Computed values

crystal & space group & theory & result \\
\hline
As$_{2}$Ga$_{2}$In$_{3}$P$_{3}$ & R3m, #160 & SevenNet-0 (machine-learned potential) & elastic constant C44 19.62 GPa; Poisson's ratio (Hill average) 0.317; Vickers hardness (empirical estimate) 3.306 GPa; longitudinal speed of sound in a polycrystal 4.143 km/s; transverse speed of sound in a polycrystal 2.146 km/s; elastic Debye temperature 243.4 K \\
AlAsBi$_{4}$Ga$_{4}$ & R3m, #160 & PET-OMAD-S (machine-learned potential) & elastic constant C44 17.73 GPa; Poisson's ratio (Hill average) 0.302; longitudinal speed of sound in a polycrystal 3.202 km/s; transverse speed of sound in a polycrystal 1.705 km/s; elastic Debye temperature 182.7 K \\